{"formula": "CeRh2P2", "sg": "P4/nmm", "case": "(001) surface, ending in half a plane of P over Ce and, on the other side, ending in half a plane of P over 2 Rh", "xc": "DFT-r2SCAN", "mean surface energy γ [J m⁻²]": 1.53, "azimuthally averaged mean surface stress (tensile > 0) [N/m]": -0.2}
{"formula": "Pd(IO₃)₂", "sg": "Pbca", "case": "Cu at an interstitial site (Cuᵢ)", "xc": "r2SCAN+rVV10 with HSE06 band edges", "ε(2+/+) − E_v [eV]": 0.72, "E_c − ε(2+/+) [eV]": 2.14, "ε(+/0) − E_v [eV]": 2.00, "E_c − ε(+/0) [eV]": 0.86}
{"formula": "Co₂Ir(100) slab", "sg": "Cm", "case": "top layer Ir, then Co", "xc": "DFT-r2SCAN", "electron work function [eV]": 4.8}
{"formula": "La₂PdPt(011) slab", "sg": "Amm2", "case": "top layer Pt, then La", "xc": "DFT-r2SCAN", "electron work function [eV]": 3.6}
{"formula": "RbSO₂F(001) slab", "sg": "P2₁/m", "case": "top layer F, then S, from the bulk band edges", "xc": "DFT-HSE06", "EA [eV]": 1.4}
{"formula": "MgTeO₄", "sg": "P2/c", "case": "F atom occupying an O lattice site (F_O), site 4g at 0.24 0.12 0.59", "xc": "DFT-HSE06", "remark": "further charges may be stable", "ε(+/-) − E_v [eV]": 2.74, "E_c − ε(+/-) [eV]": 0.88}
{"formula": "alpha-TiNBr", "sg": "Pmmn", "case": "vacancy on the N sublattice (V_N)", "xc": "DD-RSH-CAM", "remark": "further charges may be stable", "ε(3+/2+) − E_v [eV]": 1.41, "E_c − ε(3+/2+) [eV]": 0.77, "ε(2+/+) − E_v [eV]": 1.55, "E_c − ε(2+/+) [eV]": 0.64, "ε(+/0) − E_v [eV]": 2.18, "E_c − ε(+/0) [eV]": 0.01}
{"formula": "Cu₂CdGeSe₃S", "sg": "Cm", "case": "vacancy on the Cd sublattice (V_Cd)", "xc": "DD-RSH-CAM", "ε(0/-) − E_v [eV]": 0.04, "E_c − ε(0/-) [eV]": 1.35, "ε(-/2-) − E_v [eV]": 0.17, "E_c − ε(-/2-) [eV]": 1.22}
{"formula": "Sm(IO₃)₃", "sg": "P2₁/c", "case": "hole self-trapping", "xc": "DFT-r2SCAN", "polaron self-trapping energy [eV]": 0.79, "energy level above the valence band maximum [eV]": 2.33, "energy cost of the lattice distortion [eV]": 1.54}
{"formula": "zinc-blende InP", "case": "pair made of a Zn atom occupying an In lattice site and a vacancy on the In sublattice (Zn_In–V_In)", "xc": "DFT-HSE06", "remark": "Zn_In–v_In can rearrange into a lower defect", "net spin moment at charge -3 [Bohr magnetons]": 1}
{"formula": "ordered Cu₂Cd₀.₅Zn₀.₅SnS₄", "sg": "P4̄2m", "case": "H at an interstitial site (Hᵢ)", "xc": "r2SCAN with HSE06 band edges", "remark": "further charges may be stable", "ε(+/-) − E_v [eV]": 1.06, "E_c − ε(+/-) [eV]": 0.07}
{"formula": "Cd₂ZnTe₂Se", "sg": "Cmc2₁", "case": "vacancy on the Te sublattice (V_Te)", "xc": "DD-RSH-CAM", "ε(2+/0) − E_v [eV]": 1.07, "E_c − ε(2+/0) [eV]": 1.14}
{"formula": "Li₂Mg₂(SO₄)₃", "sg": "Pbcn", "case": "O interstitial (Oᵢ)", "xc": "r2SCAN with HSE06 band edges", "ε(+/0) − E_v [eV]": 1.73, "E_c − ε(+/0) [eV]": 6.04, "ε(0/-) − E_v [eV]": 3.82, "E_c − ε(0/-) [eV]": 3.95, "ε(-/2-) − E_v [eV]": 4.20, "E_c − ε(-/2-) [eV]": 3.57}
{"formula": "Ca₂Sb₂O₇", "sg": "Imma", "case": "Si atom occupying a Sb lattice site (Si_Sb), site 4d at 0.25 0.25 0.75", "xc": "r2SCAN with HSE06 band edges", "remark": "further charges may be stable", "ZPL position for electron capture by a center of charge 0 [eV]": 2.38, "Franck–Condon relaxation energy on electron trapping by the 0 charge state [eV]": 1.43, "avg. phonon energy (e⁻ capture at q = 0) [meV]": 63, "lower-bound Huang-Rhys factor for capture of an electron by the defect with charge 0": 22.8, "classical barrier for electron capture by multiphonon emission at a center of charge 0 [eV]": 0.16, "peak emission energy E_em for electron capture at charge 0 (if radiative) [eV]": 0.95}
{"formula": "Mg2CdZnS4", "sg": "I-42m", "case": "Mg vacancy", "xc": "r2SCAN with HSE06 band edges", "number of unpaired electrons (q = +4)": 0.00, "number of unpaired electrons (q = +3)": 1, "number of unpaired electrons (q = +2)": 0.00, "number of unpaired electrons (q = 0)": 0.00, "number of unpaired electrons (q = -1)": 1, "number of unpaired electrons (q = -2)": 0.00}
{"formula": "AgScP₂S₆", "sg": "P3̄1c", "case": "vacancy on the Ag sublattice (V_Ag)", "xc": "r2SCAN+rVV10 with HSE06 band edges", "remark": "further charges may be stable", "number of unpaired electrons (q = 0)": 1, "number of unpaired electrons (q = -1)": 0.00}
{"formula": "beta-Ba₂TiO₄(011) slab", "case": "top layer O, then O and Ba", "xc": "DFT-r2SCAN", "height of occupied surface states above the valence-band maximum (VBM) [eV]": 0.46, "bulk CBM minus lowest unoccupied surface-state energy [eV]": 1.07, "scalar surface stress ½ Tr f (positive if tensile) [N/m]": 0.1}
{"formula": "diamond cubic Si", "sg": "Fd-3m", "case": "As on Si's site next to Ga on Si's site", "xc": "DFT-r2SCAN", "minimum energy found with respect to the nearest pair for charge 0 and defect–defect distance 3.85 Å [eV]": 0.39, "minimum energy found with respect to the nearest pair for charge 0 and defect–defect distance 4.52 Å [eV]": 0.45, "minimum energy found with respect to the nearest pair for charge 0 and defect–defect distance 5.45 Å [eV]": 0.48}
{"formula": "BaAgSF", "sg": "P4/nmm", "case": "F on S's site", "xc": "DFT-HSE06", "remark": "further charges may be stable", "ε(+/-) − E_v [eV]": 1.54, "E_c − ε(+/-) [eV]": 0.99}
{"formula": "Y2Cu2O5", "sg": "Pnma", "case": "(100) surface, ending in CuO2 over CuO2 and Y4O2", "xc": "DFT-r2SCAN", "outward relaxation of surface Cu atoms relative to the slab center [Å]": -0.30, "outward relaxation of surface O atoms relative to the slab center [Å]": -0.19}
{"formula": "CdTe", "sg": "P6₄22", "case": "vacancy on the Te sublattice (V_Te), in the growth that favours it most", "xc": "r2SCAN+rVV10 with HSE06 band edges", "remark": "further charges may be stable", "formation energy at the VBM for charge state +2 [eV]": -0.05, "formation energy at the VBM for charge state 0 [eV]": 1.73}
{"formula": "La₂TiO₅", "sg": "Pnma", "case": "vacancy on the O sublattice (V_O), site 4c at 0.26 0.25 0.38", "xc": "r2SCAN with HSE06 band edges", "remark": "further charges may be stable", "ε(2+/+) − E_v [eV]": 4.04, "E_c − ε(2+/+) [eV]": 1.08, "ε(+/0) − E_v [eV]": 4.04, "E_c − ε(+/0) [eV]": 1.08}
{"formula": "MgCdSe2", "sg": "R3m", "case": "Mg vacancy, in the growth that favours it most", "xc": "r2SCAN+rVV10 with HSE06 band edges", "formation energy at the VBM for charge state +3 [eV]": 1.90, "formation energy at the VBM for charge state +2 [eV]": 1.47, "formation energy at the VBM for charge state +1 [eV]": 2.49, "formation energy at the VBM for charge state 0 [eV]": 2.76, "formation energy at the VBM for charge state -1 [eV]": 2.93, "formation energy at the VBM for charge state -2 [eV]": 4.28}
{"formula": "HfSiO₄", "sg": "I4₁/amd", "case": "pair made of a P atom occupying a Si lattice site and a P atom occupying a Si lattice site (P_Si–P_Si)", "xc": "DFT-HSE06", "remark": "some electrons of P_Si–P_Si(-4) may be the host's own; P_Si–P_Si(-4) may not be converged", "ε(2-/4-) − E_v [eV]": 6.46, "E_c − ε(2-/4-) [eV]": 0.78}